Q: What does r2SCAN give for Fe<sub>5</sub>CoNi in No. 8 (-4.5% biaxial strain in the (100) plane)?
A: The average DOS within approximately ±0.2 eV of the Fermi level is 0.653 states/eV per atom, the spin polarization near the Fermi level is -61.74 %, the max. atomic spin moment m<sub>s</sub> is 2.898 μB, the energy relative to the unstrained structure is 47.78 meV atom⁻¹ and the average of the two in-plane principal stresses (tension taken as positive) is -12.70 GPa.

Task: estimate the r2SCAN result for BaCuPS<sub>4</sub> in No. 82.
Answer: cell parameter a 6.804 Å, unit-cell edge length c 7.926 Å, D<sub>calc</sub> 3.259 g/cm3 and mean nearest-neighbour distance 2.246 Å